{"formula": "single W adatom on Cu(1 ML, pseudomorphic)/Rh(111)", "xc": "PBEsol", "remark": "the same calculation in r2SCAN+rVV10 missed its lab check on metal adatoms; the added element's arrangement is assumed; one such structure, met by chance", "adsorption energy from the free atom, once it has entered or rearranged the surface [eV]": -7.732}
{"formula": "a single Zr adatom at a B step (with a triangular microfacet) of Al(111)", "xc": "r²SCAN+rVV10", "remark": "this method missed its lab check on metal adatoms; one such structure, met by chance", "adsorption energy from the free atom, once it has entered or rearranged the surface [eV]": -6.383}
{"formula": "Mo adatom on pseudomorphic 2 ML Cu/Pt(111)", "xc": "PBEsol", "remark": "the same calculation in r2SCAN+rVV10 missed its lab check on metal adatoms; functionals disagree on its spin; the added element's arrangement is assumed; one such structure, met by chance", "adsorption energy from the free atom, once it has entered or rearranged the surface [eV]": -4.417}
{"formula": "adsorbed Ir monomer at a type-B step (triangular microfacet) on Mg(0001)", "xc": "r²SCAN+rVV10", "remark": "this method missed its lab check on metal adatoms; one such structure, met by chance", "adsorption energy from the free atom, once it has entered or rearranged the surface [eV]": -7.938}
{"formula": "lone Co adatom on the Bi-alloyed Cu(100) surface, with Bi in 25% of top-layer sites", "xc": "r²SCAN+rVV10", "remark": "this method missed its lab check on metal adatoms; the added element's arrangement is assumed; one such structure, met by chance", "adsorption energy from the free atom, once it has entered or rearranged the surface [eV]": -4.185}